CaIn2Sn (P4/mmm, #123) | GGA-PBEsol (remark: doubtful) | mean Fermi velocity 7.276 10⁵ m/s